First-principles data

compound, symmetry, system, theory, remark, result
cubic yttria, Ia-3, "yttrium-site germanium, 6-coordinate Y site, mean Y–O bond length 2.28 Å, spin-only moments 0 μB (charge -1) and 1 μB (charge -2), charge -1 in a higher-lying local minimum", HISS, such values missed their lab check, "vertical optical ionization energy, electron to the conduction band, initial charge state -2 2.45 eV"
4H-silicon carbide, -, "carbon-site chlorine neighboring hydrogen at an interstitial site, C k-site, spin moment 1 μB at q = +1, 0 μB at q = 0, not the ground-state structure at q = 0 but a metastable one", r2SCAN, depends on the cell's size; such energies were too low in their lab check, "vertical optical ionization energy, electron to the conduction band, initial charge state 0 0.76 eV; vertical emission energy for radiative hole capture at charge state 0 1.85 eV; vertical photoionization energy for hole emission from charge state +1 2.56 eV"
monoclinic zirconium dioxide, P21/c, "zirconium-site gallium, spin magnetic moments of 2 and 1 μB in charge states +1 and 0, respectively, metastable in charge state 0", HSE06, the same atoms are lower as another defect; the host also self-traps holes; such energies were too low in their lab check, vertical photoionization energy for hole emission from charge state +1 2.04 eV
o-hafnia, Pca21, "oxygen-site carbon, 4-coordinate O site, mean O–Hf bond length 2.18 Å, spin-only moments 0 μB (charge +4) and 1 μB (charge +3), charge +3 in a higher-lying local minimum", r2SCAN, it has rearranged away from the named sites; such energies were too low in their lab check, "vertical optical ionization energy, electron to the conduction band, initial charge state +3 2.67 eV; vertical emission energy for radiative hole capture at charge state +3 2.27 eV"
alpha-quartz germania, -, "germanium-site magnesium, spin magnetic moments of 0 and 1 μB in charge states 0 and -1, respectively, metastable in charge state -1", HSE06, it has rearranged away from the named sites; such energies were too low in their lab check, "vertical optical ionization energy, electron to the conduction band, initial charge state -1 2.67 eV; vertical emission energy for radiative hole capture at charge state -1 2.91 eV"
alpha-aluminum oxide, -, "iron at an interstitial site, total magnetic moment 1 μB for q = -1 and 2 μB for q = -2", r2SCAN, one charge is never the lowest (negative U); the spin is unsure; a lower electronic state was found; such energies were too low in their lab check, "vertical optical ionization energy, electron to the conduction band, initial charge state -2 2.47 eV; vertical emission energy for radiative hole capture at charge state -2 4.68 eV"
A-type lanthana, -, "lanthanum-site titanium, total magnetic moment 0 μB for q = +1 and 1 μB for q = 0", HSE06, such energies were too low in their lab check, "vertical optical ionization energy, electron to the conduction band, initial charge state 0 2.65 eV"
silicon (Si), -, "substitutional gallium neighboring substitutional indium, total magnetic moment 1 μB for q = -1 and 0 μB for q = -2", HISS, the pair isn't bound at some charges; such values missed their lab check, "vertical optical ionization energy, electron to the conduction band, initial charge state -2 0.31 eV; vertical emission energy for radiative hole capture at charge state -2 1.10 eV"
beta-Ga2O3, C2/m, "N on O's site next to a vacancy of Ga, on the Ga site with 4 O neighbours at a mean 1.84 Å and the O site with 3 Ga neighbours at a mean 1.91 Å, net spin 1 μB at charge +3 and 0 μB at charge +2, in a metastable form at charge +2", r2SCAN, one charge is never the lowest (negative U); the same atoms are lower as another defect; it has rearranged away from the named sites; the host also self-traps holes; such energies were too low in their lab check, vertical photoionization energy for hole emission from charge state +3 2.63 eV
bixbyite In2O3, Ia-3, "N on O's site next to a vacancy of In, on the In site with 6 O neighbours at a mean 2.19 Å, net spin 0 μB at charge +2 and 1 μB at charge +1", HISS, it has rearranged away from the named sites; one charge is never the lowest (negative U); such values missed their lab check, "vertical optical ionization energy, electron to the conduction band, initial charge state +1 2.40 eV"
rutile (titanium dioxide), -, "titanium-site osmium, total magnetic moment 2 μB for q = 0 and 1 μB for q = -1", HISS, depends on the cell's size; such values missed their lab check, "vertical optical ionization energy, electron to the conduction band, initial charge state -1 1.56 eV"
ordered Hf0.5Zr0.5O2, Pc, "oxygen interstitial, spin magnetic moments of 0 and 1 μB in charge states +2 and +1, respectively, metastable in charge state +2", DD-r2SCAN, one charge is never the lowest (negative U); the host also self-traps holes; such values missed their lab check, vertical photoionization energy for hole emission from charge state +2 4.93 eV
wurtzite ZnO, P63mc, "Pt on Zn's site, net spin 1 μB at charge +1 and 0 μB at charge 0", r2SCAN, the spin is unsure; such energies were too low in their lab check, "vertical optical ionization energy, electron to the conduction band, initial charge state 0 1.13 eV; vertical emission energy for radiative hole capture at charge state 0 0.13 eV"
zinc-blende GaAs, F-43m, "Si on As's site next to a vacancy of Ga, net spin 0 μB at charge -2 and 1 μB at charge -3", r2SCAN, the pair isn't bound at some charges; such energies were too low in their lab check, "vertical optical ionization energy, electron to the conduction band, initial charge state -3 0.16 eV; vertical emission energy for radiative hole capture at charge state -3 0.80 eV"
wurtzite GaN, P63mc, "P on N's site next to a vacancy of Ga, net spin 1 μB at charge 0 and 0 μB at charge -1", DD-r2SCAN, the same atoms are lower as another defect; it has rearranged away from the named sites; a lower electronic state was found; such values missed their lab check, "vertical optical ionization energy, electron to the conduction band, initial charge state -1 2.28 eV; vertical emission energy for radiative hole capture at charge state -1 1.41 eV"
β-Si3N4, P63/m, "O on N's site next to a vacancy of N, on the N site with 3 Si neighbours at a mean 1.73 Å and the N site with 3 Si neighbours at a mean 1.74 Å, net spin 0 μB at charge -2 and 1 μB at charge -3", HISS, such values missed their lab check, "vertical optical ionization energy, electron to the conduction band, initial charge state -3 1.99 eV; vertical emission energy for radiative hole capture at charge state -3 4.64 eV"